crystal  space group  case  theory  workfunction [eV]
(11$\bar{2}$0) AgBPt$_{2}$ surface  R3m  6.0 Å thick film  DFT (PBEsol)  5.11
(100) In$_{2}$Pd surface  Fddd  8.2 Å thick film  vdW-DF-cx  3.97
Ti5Nb  Amm2  (010) surface, 8.2 Å film  r2SCAN+D3(BJ)-ATM  3.35
Ta7V6  R-3m  (10-11) surface, 12.9 Å film  BEEF-vdW  4.23
(10$\bar{1}$0) Al$_{2}$Sc surface  P6$_{3}$/mmc  13.8 Å thick film  hybrid DFT (HSE06)  3.64
NiPt$_{3}$W  -  (010) surface slab, thickness ≈ 14 Å, indices referred to the ordered cell  optB86b-vdW  5.47
(110) AlAuTa$_{2}$ surface  P4mm  10.1 Å thick film  TASK  4.15
(010) Ir$_{3}$Mg$_{2}$Zn$_{3}$ surface  Amm2  17.8 Å thick film  r2SCAN+SOC  4.59
(10$\bar{1}$0) IrMn$_{5}$ surface  P$\bar{6}$2m  15.1 Å thick film  hybrid DFT (HSE06)  4.47
Pd3ZnIn2  P4/mmm  (101) surface, 12.0 Å film  r2SCAN+SOC  4.30
(010) Al$_{6}$Co$_{5}$Ru surface  Cmmm  6.0 Å thick film  hybrid DFT (HSE06)  4.66
Al$_{2}$HfTi$_{2}$  -  (100) surface slab, thickness ≈ 7 Å, indices referred to the ordered cell, Mg substituted for the outermost Al  DFT (PBEsol)  3.74